DFT results

At the PBEsol ΔSCF on r2SCAN+rVV10 geometries level, an N atom (in C8H25HfN4; bonded to 2 C and Hf; one of 2 alike) of reacted Hf(NMe2)4 (turned into C8H26HfN4O (with H2O from the slab, on Ge and O)) on OH/H-terminated Ge(100)-(2×1) (one of each per dimer, all OH on the same side of the dimer row) (0.78 nm⁻² coverage) (remark: not checked against measurements; other products may be lower) shows a core-level N 1s binding-energy shift (relative to N bonded to 2 C and Hf in gaseous Hf(NMe2)4) of -1.25 eV.
According to r2SCAN on HSE06 geometries, the Ca_Ga-Al_Ga associate in monoclinic gallia (charge 0, spin 1/2, on the Ga site with 6 O at a mean 2.00 Å and the Ga site with 6 O at a mean 2.00 Å, about C1 symmetry, nucleus: Ga with 4 O at 1.81 to 1.92 Å, 1.92 Å from the atom with the most spin) has a quadrupole coupling eQVzz/h of ⁶⁹Ga of 35.1 MHz and a net spin on the atom (in its Voronoi cell) of -0.006 electrons.
At the HISS level, Fe_In with added H near the a-HfO₂/a-In₂O₃ interface (3.0 Å into the a-In₂O₃ from interface 1) (remark: one site in one model; a metastable level in HSE06; the glass itself may hold the carrier; includes a wider rearrangement of the stack; involves a charge at which the stack's own anions bond to each other; not checked against measurements) shows a transition level above valence band of amorphous In2O3 (+3/+2) of 2.40 eV.
According to r2SCAN, an O atom (bonded to 1 In, 1 Ga and 2 Zn; 3.58 Å from the defect) at interstitial H (charge +1; as a hydroxyl; nearest metals Zn at 2.5 Å, In at 2.5 Å, Ga at 2.7 Å, In at 2.7 Å and In at 2.9 Å) in amorphous In-Ga-Zn oxide (In:Ga:Zn = 2:1:1) (remark: such values missed their lab check; a learned potential made the glass; includes a lasting rearrangement of the glass; the sign means little, as η is near 1) has a quadrupole coupling C_Q of ¹⁷O of 3.61 MHz and a field-gradient asymmetry η of 0.92.